DFT results

DFT-PBE run on FeNi2ZnAl2 intermetallic (Pm, monoclinic) finished: a-axis lattice constant = 6.357 Å, b-axis lattice constant = 2.940 Å, c-axis lattice parameter = 8.095 Å, ρ_calc = 6.742 g/cm3, mean nearest-neighbour (NN) spacing = 2.473 Å, interaxial angle β in the conventional cell = 107.7 °
DFT-PBEsol run on ordered Ga0.5Al0.5N (P3m1, trigonal), P = 7.5 GPa finished: a-axis lattice constant = 3.111 Å, c-axis lattice parameter = 10.06 Å, ρ_calc = 4.915 g/cm3, mean nearest-neighbour (NN) spacing = 1.889 Å, min. Al–1NN distance = 1.876 Å, first-shell Al bond distance (max.) = 1.886 Å